The reaction HfCl4 → HfCl3* + Cl* at a full inhibitor layer of butyl(dimethylamino)dimethylsilane (bound by SiMe2(nBu)(NMe2) + H* → SiC6H15* + C2H7N; 2.5 per nm²), less one molecule per cell, on amorphous HfO2 surface bearing 6.7 OH groups per nm² (slab cell with a surface area of 1.19 nm²) was studied in HSE06-D3(BJ)//r²SCAN+rVV10 (remark: not checked against measurements; an unconfirmed saddle; one patch of a glass that a learned potential made), where its transition-state energy relative to the separated reactants equals -0.38 eV, its activation barrier relative to the adsorbed state equals 1.36 eV and its transition-state destabilization by the inhibitor (positive if raised), inhibited minus uninhibited surface at their respective best sites equals 1.99 eV. The reaction HfCl4 → HfCl3* + Cl* at a full inhibitor layer of (3-aminopropyl)triethoxysilane (bound by APTES → SiC7H18NO2* + C2H5O*; 1.3 per nm²), less one molecule per cell, on bare W(110) (1.48 nm² cell) was studied in optB88-vdW//r²SCAN+rVV10 (remark: not checked against measurements), where its transition-state energy relative to the separated reactants equals -2.79 eV, its activation barrier relative to the adsorbed state equals 0.20 eV, its transition-state destabilization by the inhibitor (positive if raised), inhibited minus uninhibited surface at their respective best sites equals -0.34 eV and its ΔE_rxn (separated reactants → adsorbed products) equals -2.82 eV.